ScCuSrTe2S (Cmcm, orthorhombic) by r2SCAN+SOC (remark: The undoped crystal's own electrons and holes change the coefficient by 10 μV/K or more up to 10¹⁸ per cm³ at 600 K and up to 10¹⁹ at 900 K, and the second set's often at heavier doping and lower temperature too. Those values hang on the gap, and on giving electrons and holes the same relaxation time. r2SCAN usually makes a gap too narrow. HSE06 gives these bands a gap of 0.90 eV) → undoped electrical conductivity over relaxation time at 300 K 0.00014 ×10¹⁸ per Ω m s, undoped electrical conductivity over relaxation time at 600 K 0.036 ×10¹⁸ per Ω m s, undoped electrical conductivity over relaxation time at 900 K 0.30 ×10¹⁸ per Ω m s